{"compound": "[Mn(H2PO4)2(H2O)4] dissolved in water", "system": "octahedral, sextet, ligand bound by 2 phosphoryl O, protonated at phosphoryl O ×4; ligand, in any protonation state: phosphate", "method": "B3LYP-D4/C-PCM with 12 explicit outer waters", "⟨r(Mn–O_phosphoryl)⟩ [Å]": 2.142, "mean Mn–O(water) bond distance [Å]": 2.257, "number of hydrogen bonds accepted from the solute by outer-shell water molecules": 9, "number of H-bonds accepted by the solute from the outer waters": 7}